Within HSE06 hybrid DFT, Co on In's site in bixbyite In2O3 (Ia-3) (charge -1, spin 3/2, on the In site with 6 O at a mean 2.19 Å, about C2 symmetry, nucleus: In with 6 O at 2.15 to 2.21 Å, 3.33 Å from the atom with the most spin, mean of 2 alike) (remark: the isotropic part lacks core polarization) is found to have a ¹¹⁵In isotropic hyperfine constant of -6.91 MHz and a b(¹¹⁵In) (A∥ = a + 2b) of 0.33 MHz. An oxygen–hydrogen defect pair (O_P–H_i) in ZB InP (charge +1, spin 1/2, about C3v symmetry, nucleus: In with 1 O at 2.39 Å, 3 P at 2.52 to 2.55 Å and 1 H at 2.70 Å, 2.7 Å from the atom with the most spin, mean of 3 alike) was studied in HSE06 hybrid DFT (remark: this charge is never the stable one; the isotropic part lacks core polarization), where its ¹¹⁵In isotropic hyperfine constant equals 27.8 MHz and its b(¹¹⁵In) (A∥ = a + 2b) equals 10.4 MHz. A nitrogen–vacancy defect pair (N_O–v_In) in GaInO4Zn (P2/m) (Ga and Zn ordered in rows, charge -1, spin 1/2, on the In site with 6 O at a mean 2.19 Å and the O site with 1 Ga and 3 In at a mean 2.15 Å, about C1 symmetry, nucleus: In with 5 O at 2.03 to 2.18 Å, 3.34 Å from the atom with the most spin) was studied in HSE06 hybrid DFT (remark: this charge is never the stable one; the isotropic part lacks core polarization), where its ¹¹⁵In isotropic hyperfine constant equals -6.25 MHz and its b(¹¹⁵In) (A∥ = a + 2b) equals 1.12 MHz.